At the r²SCAN level, eta-W₃Mn₃C shows a formation energy per atom of 0.01 eV atom⁻¹.
According to r²SCAN+rVV10, SiAs₂Se₅ [C2/m] has a formation energy per atom of -0.25 eV atom⁻¹.